* ZnBe₂Se₃ (zinc beryllium selenide) (space group Cc, #9), (010) surface plane, outermost layer ZnBeSe, subsurface Se: r2SCAN meta-GGA displacement of surface zinc atoms away from the middle of the slab -0.42 Å, displacement of surface beryllium atoms away from the middle of the slab -0.48 Å, displacement of surface selenium atoms away from the middle of the slab 0.10 Å
* AlIrO₄ (aluminum iridium oxide) (space group Cmmm, #65), (110) surface plane, outermost layer a half layer of Al, subsurface O: r2SCAN meta-GGA displacement of surface aluminum atoms away from the middle of the slab -1.07 Å
* VSiF₆ (space group R-3, #148), (11-20) surface plane, outermost layer F, subsurface F and F: r2SCAN+U displacement of surface fluorine atoms away from the middle of the slab -0.06 Å
* NbMnP (niobium manganese phosphide) (space group Pnma, #62), (001) surface plane, outermost layer Mn, subsurface P: r2SCAN meta-GGA displacement of surface manganese atoms away from the middle of the slab 0.11 Å
* MgFe(CO3)2 (space group P-1), (10-2) surface, ending in 2 O over MgFeC2O2: r2SCAN+U displacement of surface oxygen atoms away from the middle of the slab -0.05 Å
* La3Ag4Si4 (space group Immm), (100) surface, ending in La3Ag4Si4 over La3Ag4Si4: r2SCAN meta-GGA displacement of surface lanthanum atoms away from the middle of the slab -0.16 Å
* LaMgB₃O₇ (space group Cmme, #67), (010) surface plane, outermost layer a half layer of LaO, subsurface BO: r2SCAN meta-GGA displacement of surface lanthanum atoms away from the middle of the slab -0.33 Å, displacement of surface oxygen atoms away from the middle of the slab 0.09 Å
* MgRuO₄ (magnesium ruthenium oxide) (space group P2/c, #13), (001) surface plane, outermost layer a half layer of O, subsurface a half layer of O, O, MgRu, O, O, O and O: r2SCAN meta-GGA displacement of surface oxygen atoms away from the middle of the slab -0.19 Å
* EuCuIn₄ intermetallic (space group Cmcm, #63), (001) surface plane, outermost layer a half layer of EuCuIn, subsurface In: r2SCAN meta-GGA displacement of surface europium atoms away from the middle of the slab -0.31 Å, displacement of surface copper atoms away from the middle of the slab -0.43 Å, displacement of surface indium atoms away from the middle of the slab 0.02 Å
* InIrO₄ (indium iridium oxide) (space group P2₁/c, #14), (11-1) surface plane, outermost layer O, subsurface O and O: r2SCAN meta-GGA displacement of surface oxygen atoms away from the middle of the slab 0.02 Å
* MoSi2-type Hf₂Cu (space group I4/mmm, #139), (001) surface plane, outermost layer a half layer of Cu, subsurface Hf: r2SCAN meta-GGA displacement of surface copper atoms away from the middle of the slab -0.16 Å
* BiSbTe₃ (space group P2₁/m, #11), (10-1) surface plane, outermost layer Te, subsurface Te and Sb: r2SCAN+rVV10 displacement of surface tellurium atoms away from the middle of the slab 0.01 Å
* ordered Mg₀.₅Cd₀.₅O (space group R-3m, #166), (10-14) surface plane, outermost layer O, subsurface MgCd: r2SCAN meta-GGA displacement of surface oxygen atoms away from the middle of the slab -0.02 Å
* Pr₃Tl₅ intermetallic (space group Cmcm, #63), (110) surface plane, outermost layer Tl, subsurface Tl and 2 Pr: r2SCAN meta-GGA displacement of surface thallium atoms away from the middle of the slab 0.04 Å
* thortveitite-type Zn₂P₂O₇, (010) surface plane, outermost layer Zn, subsurface 2 O: r2SCAN meta-GGA displacement of surface zinc atoms away from the middle of the slab -0.31 Å
* Y2RuIrGa (space group Imm2), (010) surface, ending in Y over RuIrGa: r2SCAN meta-GGA displacement of surface yttrium atoms away from the middle of the slab -0.25 Å
* GaAsO₄ (space group C222₁, #20), (001) surface plane, outermost layer a half layer of Ga, subsurface O: r2SCAN meta-GGA displacement of surface gallium atoms away from the middle of the slab -1.20 Å
* Pd3In7 (space group Im-3m), (100) surface, ending in half a plane of In over 4 In: r2SCAN meta-GGA displacement of surface indium atoms away from the middle of the slab 0.17 Å
* SrGe₄O₉ (space group P321, #150), (10-10) surface plane, outermost layer GeO (out of GeO₂), subsurface O (out of GeO₂) and O: r2SCAN meta-GGA displacement of surface germanium atoms away from the middle of the slab -0.68 Å, displacement of surface oxygen atoms away from the middle of the slab -0.59 Å
* BiAsSe (space group C2/m, #12), (001) surface plane, outermost layer Se, subsurface Bi: r2SCAN+rVV10 displacement of surface selenium atoms away from the middle of the slab 0.02 Å
* wurtzite-derived Mg₂SbN₃, (100) surface plane, outermost layer Mg, subsurface N: r2SCAN meta-GGA displacement of surface magnesium atoms away from the middle of the slab -0.16 Å
* A15 Mo₃Sn, (111) surface plane, outermost layer a half layer of Mo, subsurface Sn: r2SCAN meta-GGA displacement of surface molybdenum atoms away from the middle of the slab -0.36 Å
* CaSi₃ (calcium silicide) (space group I4/mmm, #139), (100) surface plane, outermost layer 4 Si, subsurface Si: r2SCAN meta-GGA displacement of surface silicon atoms away from the middle of the slab -0.31 Å
* Sn₄Se₃S₂ (space group C2/m, #12), (20-1) surface plane, outermost layer Se, subsurface Sn: r2SCAN+rVV10 displacement of surface selenium atoms away from the middle of the slab -0.23 Å